Co₅AuS₈ (space group F-43m, #216) by r2SCAN → absorption of a small sphere in water (400 to 700 nm) 14 μm²/μm³, absorption of a small sphere in water (700 to 1350 nm) 5.7 μm²/μm³
Ag₂P₂O₇ (space group C2/c, #15) by r2SCAN → field gradient Vzz (P) 5.60 ×10²¹ V/m², field gradient's asymmetry (P) 0.59
Ag₁₄Sn₂Te₉ (space group P-1, #2) by r²SCAN+rVV10 → volume 26 Å³ per atom
NiCrO₄ (space group Cmcm, #63) by r²SCAN+U → electrons per atom (filled shells, Ni 3d) 8.1, band centre from the valence band top (filled shells, Ni 3d) -2.52 eV, electrons per atom (filled shells, Cr 3d) 3.9, band centre from the valence band top (filled shells, Cr 3d) -4.07 eV, electrons per atom (filled shells, O 2p) 4.8, band centre from the valence band top (filled shells, O 2p) -2.85 eV
C18H16CuNa2O16 (space group P-1) by r²SCAN+rVV10 → field gradient Vzz (Na) 0.54 ×10²¹ V/m², field gradient's asymmetry (Na) 0.84, quadrupole coupling size (Na) 1.35 MHz, highest NQR line (Na) 0.748 MHz, field gradient Vzz (Cu) -5.81 ×10²¹ V/m², field gradient's asymmetry (Cu) 0.04
HoMn4Al8 (space group I4/mmm) by r2SCAN → plasma frequency 2.60 eV, rms Fermi velocity 3.70 ×10⁵ m/s, resistivity times mean free path 28.3 ×10⁻¹⁶ Ω m², lowest plasma frequency 2.31 eV, highest plasma frequency 3.11 eV, resistivity times mean free path along best axis 19.6 ×10⁻¹⁶ Ω m²
SrSn₄Te₆ (space group P1, #1) by r²SCAN+rVV10 → energy above hull 101 meV/atom, cohesive energy 3.29 eV/atom, density 5.76 g/cm³, formation energy with spin-orbit coupling -0.475 eV/atom
Sc₂ZrNi₄Ge₂Si₂ (space group Immm, #71) by r2SCAN → states at the Fermi level per eV per atom of its element (Sc 3d) 0.49, states at the Fermi level per eV per atom of its element (Zr 4d) 0.85, states at the Fermi level per eV per atom of its element (Ni 3d) 0.53, states at the Fermi level per eV per atom of its element (Ge 4s) 0.014, states at the Fermi level per eV per atom of its element (Ge 4p) 0.18, states at the Fermi level per eV per atom of its element (Si 3p) 0.31
Mg₆AlBi (space group Amm2, #38) by r2SCAN → field gradient Vzz (Al) -1.28 ×10²¹ V/m², field gradient's asymmetry (Al) 0.13, quadrupole coupling size (Al) 4.54 MHz, highest NQR line (Al) 1.36 MHz, field gradient Vzz (Bi) 18.1 ×10²¹ V/m², field gradient's asymmetry (Bi) 0.86
HfRhPdSn (space group F-43m, #216) by r2SCAN → mean Bader basin volume (Hf) 13.1 Å³, mean Bader basin volume (Rh) 19.6 Å³, mean Bader basin volume (Pd) 18.2 Å³, mean Bader basin volume (Sn) 18.0 Å³
HfMnAs2 (space group P-6m2) by r2SCAN → electrons per atom (filled shells, Hf 5d) 3.0, electrons per atom (filled shells, Mn 3d) 5.5, band centre from the Fermi level (filled shells, Mn 3d) -3.68 eV, electrons per atom (filled shells, As 4s) 1.6, band centre from the Fermi level (filled shells, As 4s) -11.82 eV, electrons per atom (filled shells, As 4p) 3.9
La₂Ni₃IrSi₄ (space group P-4m2, #115) by r2SCAN → plasma frequency 3.08 eV, rms Fermi velocity 3.56 ×10⁵ m/s, resistivity times mean free path 20.3 ×10⁻¹⁶ Ω m², lowest plasma frequency 2.02 eV, highest plasma frequency 3.49 eV, resistivity times mean free path along best axis 16.3 ×10⁻¹⁶ Ω m²